Computed values

Formula & Space group & Theory & Lattice constant a [Å] & Density [g/cm³] & Mean distance to the nearest neighbour [Å] & Shortest distance from Mg to its first shell of neighbours [Å] & Longest distance from Mg to its first shell of neighbours [Å] & experimental value \\
\hline
MgO & No. 221 & HSE & 2.619 & 3.724 & 2.268 & 2.268 & 2.268 & MgO (periclase, Fm-3m): density 3.6 g/cm³ (specific gravity) \\